Simulation summary

| formula | functional | shortest adsorbate-to-substrate Ir–Si bond distance [angstrom] | shortest iridium-iridium bond from adsorbate to surface [angstrom] | shortest adsorbate-to-substrate H–Ir bond distance [angstrom] | longest Ir-P bond length in the adsorbate [angstrom] | longest F-P bond length in the adsorbate [angstrom] | adsorbate Ir–H bond length [angstrom] |
|---|---|---|---|---|---|---|---|
| IrH(PF<sub>3</sub>)<sub>3</sub>/IrSi(011), Si-terminated, axes b < a < c | rev-vdW-DF2 | 2.56 | 2.91 | 1.74 | 2.24 | 1.58 | 1.91 |